In2Au5Sb2(11-20) (space group P-3m1), slab thickness = 8.2 Å
functional: BEEF-vdW
density of states within about 0.2 eV of the Fermi energy: 0.421 states/eV per atom

Ti2MgC(11-20) (space group R-3m), slab thickness = 4.6 Å
functional: AM05
density of states within about 0.2 eV of the Fermi energy: 1.117 states/eV per atom